Calculated properties

AlN, pair made of B substituting for Al and Y substituting for Al (BAl–YAl), charge +1, spin 1/2, about Cs symmetry, nucleus: N with 4 Al at 1.86 to 1.89 Å, 2.92 Å from the atom with the most spin, mean of 2 alike by HSE06 -> isotropic hyperfine parameter A_iso of ¹⁴N 3.50 MHz, ¹⁴N anisotropic hyperfine constant b (A∥ = a + 2b) 2.60 MHz, quadrupolar coupling constant C_Q for nitrogen-14 -0.22 MHz, nuclear quadrupole coupling asymmetry η 0.71, spin density integrated over the atom's Voronoi cell 0.044 electrons, net s-electron spin within the atom's projector augmented-wave sphere 0.002 electrons
GaN, pair made of Zn substituting for Ga and an interstitial F atom (Zn(Ga)–F(i)), charge -1, spin 1/2, about Cs symmetry, nucleus: N with 4 Ga at 1.94 to 1.96 Å, 2.76 Å from the atom with the most spin by DD-PBE0 on HSE06 geometries -> isotropic hyperfine parameter A_iso of ¹⁴N 12.9 MHz, ¹⁴N anisotropic hyperfine constant b (A∥ = a + 2b) 4.13 MHz, quadrupolar coupling constant C_Q for nitrogen-14 0.20 MHz, spin density integrated over the atom's Voronoi cell 0.075 electrons